DFT results

formula & case & functional & remark & thermodynamic transition level (+2/+1) relative to the valence band maximum, uniaxial stress along [100] giving -1% strain, energetically preferred orientation [eV] \\
\hline
anatase (titania) & vacancy–aluminum defect pair (Va_O–Al_Ti), in its lowest form at each charge & HSE & the supercell may bias an open shell's anisotropy; not checked against measurements & 0.612 \\